Computed values

Within r2SCAN ΔSCF on r2SCAN+rVV10 geometries, an N atom (in a molecule with no bond to the surface; bonded to 2 C and Mo; one of 4 alike) of intact adsorbed Mo(NMe2)4 on amorphous SiO₂ with a surface OH density of 4.1 nm⁻² (areal coverage of 0.69 per square nanometer) (remark: its lab check passed, but had no case like this; one small patch, and a learned potential made the glass; the surface is metastable, as it has a lower form; at best metastable, as a reacted form is lower) is found to have a N 1s BE (vs. E_vac of the adsorbate-free surface, one-point calibration to experiment) of 403.65 eV.
The reaction Ru(EtCp)2 → C14H17Ru* + H* (by C-H scission; Ru(EtCp)2 = bis(ethylcyclopentadienyl)ruthenium) at a full inhibitor layer of 1-hexyne (bound by BuCCH → C6H9* + ½ H2; 6.1 per nm²), less one molecule per cell, on clean Cu(111) (1.48 nm² surface unit cell) was studied in r2SCAN+rVV10 (remark: not checked against measurements; the inhibitors move aside, over an unknown barrier), where its transition-state energy referenced to the reactants at infinite separation equals 1.66 eV, its transition-state energy relative to the adsorbed state equals 2.39 eV, its inhibitor-induced shift in transition-state energy (inhibited minus uninhibited surface, each at its best site) equals 1.70 eV and its energy of the adsorbed products relative to the separated reactants equals 0.89 eV.
Within HSE06 on r2SCAN geometries, a Zn atom (bonded to 4 O at 1.94 to 2.12 Å) in In-Ga-Zn oxide (amorphous, 1:1:4 metal atomic ratio) (quenched sample no. 3, free of defects) (remark: such values missed their lab check; a learned potential made the glass) is found to have a QCC C_Q for Zn-67 of -18.6 MHz.
Within rev-vdW-DF2 on r2SCAN+rVV10 geometries, the reaction Zr-O + H2 → Zr-H + H-O of one molecule with one Zr-O bond in a-ZrO₂ (lowest value found among bonds of this type) (remark: barely checked against measurements; a learned potential made the glass; probably about 0.2 eV too low, to judge by coupled cluster on molecules; the search is unsure in glasses with a metal; the attacked bond doesn't fully break; a higher saddle may lie on the way) is found to have an ETS (vs. free gas + empty glass) of 0.92 eV.
molybdenum thermal ALD on the Mo(110) surface by alternating Mo(CH₂CHCHCH₂)₃ and CH₃OH pulses (doses: 10 Pa for 2 s then 100 Pa for 10 s, with 5 s purges) was studied in a mean-field microkinetic model on r2SCAN+rVV10//rev-vdW-DF2 (worse than guessing on published processes) (remark: this model missed its lab check; the precursor already loosens a ligand as it lands; the model has no sink for the precursor's carbon, so any that stays limits growth; no growth of Mo, with solid C favoured; that may be false, as this functional puts deposition too far uphill), where its net number of Mo atoms deposited per unit area per cycle at 200 °C equals 0.00 atoms/nm², its net number of Mo atoms deposited per unit area per cycle at 300 °C equals 0.00 atoms/nm² and its net number of Mo atoms deposited per unit area per cycle at 400 °C equals 0.00 atoms/nm².
wurtzite GaN with 16.7% La on the cation sublattice ((0001) epitaxial film, biaxial strain of -1%, alloy modelled by one Ga₄₀La₈N₄₈ SQS, spatially uniform P reversal passing through hexagonal BN-like layers) was studied in DFT (LDA) (remark: not checked against measurements), where its transition-state energy for polarization switching, relative to the initial polar state equals 467.1 meV per formula unit, its ΔE between final and initial polarization states, E_final − E_initial, with dopants kept on their original sites equals 11.0 meV per formula unit and its half the switched polarization along c equals 126.7 μC cm⁻².
Within scalar-relativistic CCSD(T), the silicon–cobalt neutral-atom pair in isolation (lowest-lying state found, classical elastic scattering, repulsive part of the interaction, vs. relative kinetic energy) (remark: not checked against measurements; less sure, as one determinant describes the pair poorly) is found to have a σm at 100 eV of 2.82 Å², a σm at 300 eV of 1.73 Å², a σm at 1000 eV of 0.851 Å² and a σm at 3000 eV of 0.391 Å².
Within r2SCAN+rVV10, polar orthorhombic (Pca21) Hf0.5Zr0.5O2 (clamped to the polar phase's (111) plane at +1% biaxial strain, in its own lowest orientation, one quasi-random Hf16Zr16O64 cell) (remark: not checked against measurements) is found to have an energy relative to the polar orthorhombic Pca2_1 film of 0.0 meV per formula unit.
Pt(C₂H₄)(CO)₃ → Pt(C₂H₄)(CO)₂ + CO (gas phase) was studied in B2GP-PLYP-D3(BJ)//ωB97X-D3(BJ) (remark: not checked against measurements), where its 0 K bond dissociation energy equals 0.29 eV.
Within r2SCAN + Boltzmann transport with a constant mean free path, rutile PtO2 [P42/mnm] (r2SCAN structure) (remark: this method missed its lab check; it has a gap, or nearly one, in some functional, so may be no metal; the lattice has imaginary phonons at 295 K in one or more functionals; a component's sign depends on the scattering that is assumed) is found to have an ordinary Hall effect (OHE) coefficient in a weak a-axis magnetic field at 295 K (negative for electrons) of -14.5 ×10⁻¹⁰ m³/C, an ordinary Hall coefficient R0 in the low-field limit (T = 295 K, H ∥ c, negative for electrons) of 2.76 ×10⁻¹⁰ m³/C and an ordinary ⟨RH⟩ (295 K, B → 0, orientation average) of -8.76 ×10⁻¹⁰ m³/C.
Within PBE0-D3(BJ)//ωB97X-D3(BJ), gaseous FeCl2(CO)⁺ (sextet, cation of: carbonyldichloroiron) is found to have an E_elec(S = 3/2) − E_elec(S = 5/2) of 0.51 eV.
An O atom (bonded to 2 In, 1 Ga and 1 Zn; 3.29 Å from the defect) at an O vacancy (charge 0; the missing O was bonded to 1 In and 3 Zn; nearest metals Zn at 1.7 Å, Zn at 1.9 Å, In at 2.0 Å, Zn at 2.5 Å and Ga at 3.5 Å) in amorphous InGaZnO4 was studied in LAK on r2SCAN geometries (remark: such values missed their lab check; a learned potential made the glass; it may ionize in a larger cell), where its electric quadrupole coupling constant C_Q of the O-17 nucleus equals 1.41 MHz.
Si₃Ge (space group P-4m2) in which Ga replaces 1.04% of the Si atoms (3.8×10²⁰ cm⁻³) (ordered alloy, periodic array of neutral dopants, site beside 2 Si and 2 Ge, at the undoped r2SCAN lattice, site symmetry mm2, no spin-orbit coupling) was studied in DFT (r2SCAN) (remark: not checked against measurements; another form is close in energy, and other methods may prefer it), where its doping-induced valence band edge shift (aligned at the host cores) equals 0.076 eV, its unfolded weight at the valence band edge Ev equals 94 %, its Ga character at the top of the valence band equals 3.1 %, its CBM energy of the doped crystal relative to the pristine CBM, after alignment at the host cores equals 0.029 eV, its remaining spectral weight at the bottom of the conduction band equals 99 % and its percentage contribution of gallium to the conduction band minimum (CBM) equals 0.5 %.
Within r2SCAN on r2SCAN+rVV10 geometries, an O atom (in C8H8O2Ru; bonded to C; one of 2 alike) of the adsorbed product of the step Ru(chd)(CO)3 → Ru(chd)(CO)2* + CO (chd = 1,3-cyclohexadiene) on β-Si3N4(0001) with 6.0 NH2 and 6.0 NH per nm² (coverage 0.67 per nm²) (remark: the product may have lower forms) is found to have a ground-state Bader charge of O of -1.19 e, a final-state partial charge on O from Bader analysis, including the charge of the core hole of -0.70 e, an increase in the adsorbate's Bader electron population with the core hole (an overestimate of the charge transfer) of 0.13 and a spread of initial-state O 1s binding-energy shifts over like sites (maximum minus minimum) of 0.09 eV.
the gas-phase dissociative ionization e⁻ + InF(NH2) → In(NH2) + F⁺ + 2 e⁻ was studied in r2SCAN-D4//ωB97X-D3(BJ) (remark: not checked against measurements), where its thermochemical onset at 0 K equals 20.86 eV.
the bond-breaking step that turns adsorbed CH₂NH into adsorbed CHNH plus hydrogen adatom on Al/Sc-terminated Al₃Sc(111) was studied in optB88-vdW//rev-vdW-DF2 (remark: the same calculation in rev-vdW-DF2 missed its lab check), where its ETS − EIS, with the adsorbed reactant as initial state equals 0.67 eV and its Ea,app (from the gas-phase reactant) equals -1.45 eV.
CH₂CNH on Si-terminated CoSi₂(111) was studied in detailed balance with unit sticking on r2SCAN+rVV10//rev-vdW-DF2 (remark: the same calculation in rev-vdW-DF2 missed its lab check on binding energies), where its base-10 logarithm of the desorption rate constant in s⁻¹ at 200 °C equals -8.0, its base-10 logarithm of the desorption rate constant in s⁻¹ at 300 °C equals -3.4 and its base-10 logarithm of the desorption rate constant in s⁻¹ at 400 °C equals -0.1.
Within r2SCAN+rVV10, one Kr atom in amorphous Si₄₄N₆₂H₂₆ (a model of SiN:H at 20 at.% H concentration) (transition state at the bottleneck of one cell, ring of 7 Si and 7 N atoms, centered 1.42 Å from the nearest atom of the unperturbed glass, shortest contact Kr–H 2.19 Å) (remark: the glass is a bond-switching model; bonds of the glass change) is found to have a harmonic vibrational frequency of the guest's highest mode with the glass atoms frozen of 250 cm⁻¹ and a 2nd highest harmonic frequency of the guest (host atoms fixed) of 160 cm⁻¹.
Within rev-vdW-DF2, the bond scission of adsorbed CH₃NHCH₂ that gives CH₃NHCH* and H* on ruthenium (101̄1) (remark: not checked against measurements) is found to have an energy change of the surface reaction, each species adsorbed on its own of -0.35 eV.
Sn(NMe2)4 adsorbed on bare Ge(100), with buckled dimers (p(2×2)) (coverage 0.78 per nm², reacted: split into SnC6H18N3 (on Ge) and C2H6N (on Ge), 1 Sn-N bond opened) was studied in ωB97M-V//r2SCAN+rVV10 (remark: the same calculation in r2SCAN+rVV10 missed its lab check; other products may be lower), where its reactive adsorption energy relative to the gas-phase molecule (negative = exothermic) equals -4.68 eV.
Within RPBE//r2SCAN+rVV10, the reaction OH(surface) + 1/2 F2(g) → F(surface) + 1/2 O2(g) + 1/2 H2(g) on hydroxylated rutile SnO2(110), with 4.7 terminal OH and 4.7 bridging OH per nm², after replacing 0.8 OH per nm² by F (surface unit cell of 1.29 nm²) (remark: not checked against measurements; sensitive to the slab's thickness) is found to have a coverage-averaged reaction energy, 0 → this coverage of -0.65 eV.
Within DFT (r2SCAN), an Al-site vacancy in cubic Al3 Li1 [Pm3̄m] is found to have a relaxation volume V_rel calculated with a supercell of 216 lattice sites of -3.1 Å³ and a minimum distance between the vacant lattice site and Li of 2.75 Å.
the gas-phase reaction Si(OMe)3(OtBu) → Si(OH)(OMe)3 + Me2C=CH2 was studied in r2SCAN-D4//PBE0-D3(BJ) (remark: not checked against measurements), where its Δ‡H at 298 K (one step) equals 204.9 kJ/mol.
Within DFT (r2SCAN), a Zn atom (bonded to 3 O; to 4 O without the defect; 2.56 Å from the defect) at an O vacancy holding one H (charge +1; as H on metal; the missing O was bonded to 2 In and 2 Zn; nearest metals In at 2.1 Å, Zn at 2.2 Å, Zn at 2.6 Å, In at 2.6 Å and Zn at 3.3 Å) in amorphous InZnO_x (In/Zn = 2/1) (remark: not checked against measurements; a learned potential made the glass; without the cell's charged background, about 0.2 eV higher per unit of positive charge; with the core hole its sign may differ) is found to have an initial-state zinc 1s core-electron binding energy minus its mean value in the film without defects of 0.70 eV and an initial-state Zn 1s core-level shift (CLS) from the same atom's binding energy in the pristine structure of 0.78 eV.